Computed values

- HgCd3In8Se16 in No. 111: r2SCAN+rVV10 magnetic moment 0.0 Bohr magnetons per atom